First-principles data

formula, symmetry, case, method, remark, surface energy [J/m2]
TlAg2AsS4(0 1 0) surface, I222, 10.2 Å thick film, GGA-PBEsol, -, 0.2
AlPtHf(10-10) surface, P-62m, 18.4 Å thick film, vdW-DF2, doubtful: it includes the strain energy of another functional's geometry, 1.6
AlGaAsSb(0 1 0) surface, Pmc2_1, 21.6 Å thick film, WC, doubtful: it includes the strain energy of another functional's geometry, 0.5
CuScGe(10-10) surface, P-62m, 5.6 Å thick film, PET-OMAD-S (machine-learned potential), -, 1.8
NiAu2, I4/mmm, "(110) surface, 8.0 Å film", GGA-PBEsol, -, 1.6
CdLiCsO2(0 1 0) surface, P-1, 16.9 Å thick film, GGA-PBEsol, -, 0.5
Ir2LaGeSi(1 0 0) surface, I4mm, 12.4 Å thick film, HISS, doubtful: it includes the strain energy of another functional's geometry, 1.8
In2Ti4Hf2C(1 0 1) surface, I4/mmm, 9.8 Å thick film, GGA-PBEsol, "doubtful: the cells may differ in a second way, such as a distortion that only some of them made, so their differences needn't come from the stated change", 1.8
Ti3Sb(1 1 1) surface, Pm-3m, 4.7 Å thick film, rMS-RPBEl, doubtful: it includes the strain energy of another functional's geometry, 1.4
ordered PbS0.5Se0.5(1 0 0) surface, Fmmm, 10.6 Å thick film, r²SCAN+rVV10, doubtful: it includes the strain energy of another functional's geometry, 0.7
Sc6Se5S, C2/m, "(010) surface, 17.1 Å film", GGA-PBEsol, -, 0.9
NiPt2Y3(1 0 0) surface, P2_1/m, 10.9 Å thick film, HSE, doubtful: it includes the strain energy of another functional's geometry, 1.1
YSrSb(0 0 1) surface, I4/mmm, 8.6 Å thick film, PET-OMAD-S (machine-learned potential), -, 0.3
InGa2Sn, P4/nmm, "(101) surface, 8.2 Å film", r²SCAN, doubtful: it includes the strain energy of another functional's geometry, 0.1
AgNiPt4(1 1 0) surface, P4/mmm, 5.8 Å thick film, EAM (force field), -, 2.1
CoNb(0 1 0) surface, Pnma, 5.9 Å thick film, r²SCAN, -, 2.7
MoW2(0 0 1) surface, I4/mmm, 9.4 Å thick film, PET-OMAD-S (machine-learned potential), -, 4.3
TmNaS2O8(0 1 0) surface, P2_1/m, 10.3 Å thick film, GGA-PBEsol, -, 0.3
In3Ru(1 0 0) surface, P4_2/mnm, 14.0 Å thick film, vdW-DF3-opt2, doubtful: it includes the strain energy of another functional's geometry, 1.5
GaPdMg(1 0 0) surface, I4mm, 8.1 Å thick film, r²SCAN, -, 1.3
CoFeTaTi(1 1 0) surface, F-43m, 8.4 Å thick film, MACE-MPA-0 (machine-learned potential), -, 2.1
GaPt3(1 0 1) surface, I4/mcm, 4.5 Å thick film, r²SCAN+SOC, doubtful: it includes the strain energy of another functional's geometry, 1.6
NiSb2O6(1 0 0) surface, P4_2/mnm, 4.7 Å thick film, HISS, doubtful: it includes the strain energy of another functional's geometry, 1.5
InCuPtMg(1 1 0) surface, F-43m, 9.0 Å thick film, GGA-PBEsol, -, 1.0